Computed values

BeTl2GeTe4 [I-42m, no. 121], Al dopant on a Be site, 1 in every 4 substituted
functional: DFT-HSE06
computed maximum bandgap in the neighbourhood of the Fermi energy: 0.910 eV
computed ε(lowest unoccupied) − ε(highest occupied): 0.000 eV

MgZrO3 [R-3], (10-11) surface, 8.8 Å film
functional: rigid-ion Morse (force field)
surface energy per unit area: 2.10 J/m2

MgCdZn3Te5(010) slab [Cm, no. 8], t_film = 4.4 Å
functional: DFT-PBEsol
CBM depth below vacuum: 3.10 eV

Sc4GeO8 [C2/m], (110) surface, 8.9 Å film
functional: DFT-r2SCAN
ionization potential (IP): 5.66 eV

Y4Se3S [Pm-3m, no. 221], La dopant on an Y site (next to 6 Se), 1 in every 16 substituted
functional: DFT-r2SCAN
energy of substitution: -0.24 eV

BeHg3TeS3 [R3m, no. 160]
functional: DFT-PBEsol
volume: 24.1 Å³/atom

MgYSn2 [P4/mmm], Li substituting for Mg, 1 in 8
functional: r²SCAN+SOC
energy of substitution: -0.36 eV

BaAg2SiSe2Te2 [C2], (100) surface, 7.3 Å film
functional: r²SCAN+rVV10+SOC
remark: doubtful: it includes the strain energy of another functional's geometry
surface energy per unit area: 0.37 J/m2

Zn3S2Se(110) slab [Cmc21, no. 36], t_film = 7.6 Å
functional: r²SCAN+SOC
surface energy per unit area: 0.45 J/m2

TiV2Ir [P42/mmc], neutral V-on-Ir antisite, 32-atom cell, from the pure elements
functional: DFT-PBEsol
ΔEf: 2.35 eV

LaAgMo2O8 [I-4, no. 82]
functional: DFT-PBEsol
computed energy gap: 2.37 eV

Mg9Si5 [P63/m], Hf substituting for Mg (11-fold site), 1 in 18
functional: DFT (LDA)
N(E) within ~0.4 eV of EF: 0.261 states/eV per atom

TiO2 [C2/c, no. 15]
functional: MACE-MPA-0 (machine-learned potential)
formation energy from the elements: -3.17 eV atom⁻¹
expt.: TiO2 (phase not stated): formation enthalpy -939.7 kJ/mol (298.15 K)

Ir3ZnGa2(110) slab [P4/mmm, no. 123], t_film = 8.5 Å
functional: DFT-r2SCAN
N(E) within ~0.2 eV of EF: 0.471 states/eV per atom

CdZn3Se4 [I-42m]
functional: DFT-PBEsol
ρ: 5.459 g cm⁻³
average distance from each atom to its closest neighbor: 2.466 Å
lattice parameter a: 5.754 Å
length of lattice vector c: 11.47 Å
mean nearest-neighbour (NN) distance of zinc for a coordination number of 4: 2.449 Å

V7Ge [Pm-3, no. 200]
functional: DFT-PBEsol
N(E) within ~0.4 eV of EF: 1.020 states/eV per atom

Ta2MoSi2C5 [P3m1, no. 156], neutral Ta antisite on the Mo site, 40-atom host supercell
functional: MGGAC
N(E) within ~0.4 eV of EF: 0.393 states/eV per atom

TiCo6Si6 [P-31m, no. 162], Ga dopant on a Si site (site 1 of 3), 1 in every 18 substituted
functional: DFT-r2SCAN
remark: doubtful: it includes the strain energy of another functional's geometry
energy of substitution: 0.89 eV

YZr2Zn [P4mm, no. 99]
functional: PET-OMat-S (machine-learned potential)
formation energy from the elements: -0.11 eV atom⁻¹

CaFe4Sb12 [Im-3], Ge substituting for Sb, 1 in 24
functional: DFT-r2SCAN
remark: doubtful: the cells may be in different spin or electronic states, so their differences needn't come from the stated change
energy of substitution: 0.45 eV

SrPd2Sb [Pnma], (001) surface, 9.5 Å film
functional: DFT-r2SCAN
N(E) within ~0.2 eV of EF: 0.433 states/eV per atom

karrooite (MgTi2O5), Fe dopant on a Mg site, 1 in every 6 substituted
functional: PBEsol+DMFT
largest long-lived d-shell local moment in the paramagnetic state: 3.813 Bohr magnetons
largest instantaneous d-shell magnetic moment: 3.845 Bohr magnetons

InAl4As2Sb3 [Cm, no. 8]
functional: DFT-PBEsol
lattice parameter a: 14.08 Å
b-axis lattice constant: 4.271 Å
length of lattice vector c: 10.45 Å

Sn2GeSi4C3 [Cm, no. 8]
functional: DFT-r2SCAN
N(E) within ~0.4 eV of EF: 0.159 states/eV per atom